Simulation summary

SnZnMg (P6$_{3}$mc)
functional: PET-MAD-S 1.6 (machine-learned potential)
shear modulus (Hill average): 24.38 GPa
Young's modulus (Hill average): 63.66 GPa
elastic constant C11: 97.59 GPa
elastic constant C12: 53.22 GPa
elastic constant C13: 25.57 GPa
elastic constant C33: 92.06 GPa

ScLi$_{2}$CsBr$_{6}$ (R-3)
functional: r2SCAN meta-GGA
theoretical smallest direct gap: 3.760 eV

SiPtO$_{4}$ (P2/m)
functional: DFT (PBEsol)
bulk modulus: 271 GPa

TiLi$_{2}$N$_{2}$ (P-3m1), +1.2% [1-100] uniaxial strain
functional: LDA+U
lowest optical phonon at the zone centre (negative if imaginary): 199.7 cm⁻¹
mean electronic relative permittivity: 8.566
long-wavelength refractive index (mean over directions): 2.927

Mo$_{7}$Ta (P4/mmm)
functional: DFT (PBEsol)
volume: 15.6 Å³ per atom

Pb2GeSn (P3m1), -0.8% biaxial strain in the (0001) plane
functional: PET-OMat-S (machine-learned potential)
lowest optical phonon at the zone centre (negative if imaginary): 13.80 cm⁻¹

Cd$_{2}$SO (Cm)
functional: DFT (PBEsol)
bulk modulus: 49 GPa

Ge2In2STe4 (P-3m1)
functional: rVV10
volume: 29.1 Å³ per atom